Simulation summary

amorphous InGaZnO4 of low density (5.24 g/cm³), O atom (bonded to 2 In and 1 Zn at 1.90 to 2.09 Å), defect-free, quenched sample 5 | r2SCAN with semicore states (remark: such values missed their lab check; a learned potential made the glass) | quadrupole coupling C_Q of ¹⁷O: 4.50 MHz